First-principles data

## amorphous Ga-Zn oxide (Ga:Zn = 5:1), Ga atom (bonded to 4 O at 1.83 to 1.89 Å) (the lower in coupling of 2 such), defect-free, quenched sample 3
r²SCAN with semicore states results
remark: such values missed their lab check; a learned potential made the glass
C_Q(⁷¹Ga): 12.9 MHz

## a-InGaZnO (In:Ga:Zn = 1:2:1), Ga atom (bonded to 4 O; 3.27 Å from the defect) at interstitial H (charge -1; as a hydroxyl; nearest metals Ga at 2.4 Å, Ga at 2.5 Å, In at 3.1 Å, Ga at 3.3 Å and Ga at 3.3 Å)
HSE06 on r²SCAN geometries results
remark: such values missed their lab check; a learned potential made the glass; metals trap two of the electrons, and in HSE06 such forms are almost never as stable as charge +1; includes a lasting rearrangement of the glass
C_Q(⁷¹Ga): 20.1 MHz

## amorphous In-Ga oxide (In:Ga = 1:5), Ga atom (bonded to 5 O; 3.46 Å from the defect) at interstitial H (charge -1; as a hydroxyl; nearest metals Ga at 2.3 Å, Ga at 2.7 Å, Ga at 2.7 Å, Ga at 2.7 Å and In at 2.8 Å)
DFT-r2SCAN results
remark: such values missed their lab check; a learned potential made the glass; metals trap two of the electrons, and in HSE06 such forms are almost never as stable as charge +1; includes a lasting rearrangement of the glass
C_Q(⁷¹Ga): 25.4 MHz
electric-field-gradient (EFG) asymmetry η: 0.50

## amorphous-phase Ga₂O₃, Ga atom (bonded to 5 O; 3.98 Å from the defect) at interstitial H (charge -1; as H on metal; nearest metals Ga at 1.6 Å, Ga at 1.8 Å, Ga at 3.3 Å, Ga at 3.3 Å and Ga at 3.4 Å)
DFT-r2SCAN results
remark: such values missed their lab check; a learned potential made the glass; usually not the lowest form at this charge
C_Q(⁷¹Ga): -22.9 MHz
electric-field-gradient (EFG) asymmetry η: 0.76

## amorphous Ga-Zn oxide (Ga:Zn = 2:1), Ga atom (bonded to 4 O; 3.31 Å from the defect) at an O vacancy (charge 0; the missing O was bonded to 2 Ga and 1 Zn; nearest metals Ga at 1.5 Å, Ga at 1.6 Å, Zn at 3.3 Å, Ga at 3.3 Å and Ga at 3.5 Å)
HSE06 on r²SCAN geometries results
remark: such values missed their lab check; a learned potential made the glass
C_Q(⁷¹Ga): -13.6 MHz

## amorphous GaZnO_x (Ga/Zn = 1/1), Ga atom (bonded to 4 O; 3.40 Å from the defect) at an O vacancy with one H 2.4 Å away (charge -1; as H on metal; the missing O was bonded to 1 Ga and 2 Zn; the metals nearest to the vacant site are Ga at 1.4 Å, Zn at 1.6 Å, Zn at 1.7 Å, Ga at 3.3 Å and Ga at 3.4 Å)
DFT-r2SCAN results
remark: such values missed their lab check; a learned potential made the glass; metals trap two of the electrons
C_Q(⁷¹Ga): 15.0 MHz
electric-field-gradient (EFG) asymmetry η: 0.77

## amorphous In-Ga-Zn oxide (In:Ga:Zn = 1:4:1), Ga atom (with a share of the trapped electrons; neighbours O at 1.96, 2.01 and 2.03 Å; nearest metal Ga at 3.11 Å; 1.55 Å from the defect) at an O vacancy (charge 0; the missing O was bonded to 1 In and 3 Ga; nearest metals Ga at 1.5 Å, Ga at 2.0 Å, Ga at 2.4 Å, In at 2.5 Å and Ga at 3.2 Å)
LAK on r²SCAN geometries results
remark: such values missed their lab check; a learned potential made the glass
C_Q(⁷¹Ga): -29.9 MHz
electric-field-gradient (EFG) asymmetry η: 0.54

## amorphous InGaO_x (In/Ga = 2/1), Ga atom (with a share of the trapped electrons; neighbours O at 1.90, 2.00 and 2.06 Å; H at 1.79 Å; nearest metal In at 2.75 Å; 1.5 Å from the defect) at an O vacancy holding one H (charge -1; as H on metal; the missing O was bonded to 2 In and 1 Ga; nearest metals Ga at 1.5 Å, In at 2.0 Å, In at 2.6 Å, In at 3.2 Å and Ga at 3.2 Å)
DFT-r2SCAN results
remark: such values missed their lab check; a learned potential made the glass; it may ionize in a larger cell; metals trap two of the electrons, and in HSE06 such forms are almost never as stable as charge +1
C_Q(⁷¹Ga): -12.4 MHz
electric-field-gradient (EFG) asymmetry η: 0.49

## a-InGaZnO (In:Ga:Zn = 3:2:1), Ga atom (bonded to 4 O; 3.87 Å from the defect) at interstitial H (charge -1; as a hydroxyl; nearest metals Ga at 2.4 Å, In at 2.5 Å, In at 2.8 Å, In at 3.0 Å and In at 3.6 Å)
LAK on r²SCAN geometries results
remark: such values missed their lab check; a learned potential made the glass; it may ionize in a larger cell; metals trap two of the electrons, and in HSE06 such forms are almost never as stable as charge +1
C_Q(⁷¹Ga): 14.9 MHz

## amorphous InGaO_x (In/Ga = 1/2), Ga atom (bonded to 5 O; 2.49 Å from the defect) at interstitial H (charge +1; as a hydroxyl; nearest metals Ga at 2.5 Å, In at 2.6 Å, Ga at 2.6 Å, In at 2.7 Å and In at 2.9 Å)
HSE06 on r²SCAN geometries results
remark: such values missed their lab check; a learned potential made the glass
C_Q(⁷¹Ga): -14.2 MHz

## amorphous InGaO_x (In/Ga = 1/1), Ga atom (with a share of the trapped electrons; neighbours O at 1.87, 2.08 and 2.11 Å; nearest metal In at 2.96 Å; 3.32 Å from the defect) at an O vacancy holding one H (charge -1; as H on metal; the missing O was bonded to 3 In and 1 Ga; nearest metals Ga at 1.9 Å, In at 2.4 Å, In at 2.6 Å, In at 2.7 Å and In at 3.1 Å)
HSE06 on r²SCAN geometries results
remark: such values missed their lab check; a learned potential made the glass; it may ionize in a larger cell; metals trap two of the electrons, and in HSE06 such forms are almost never as stable as charge +1; includes a lasting rearrangement of the glass
C_Q(⁷¹Ga): -30.9 MHz
electric-field-gradient (EFG) asymmetry η: 0.68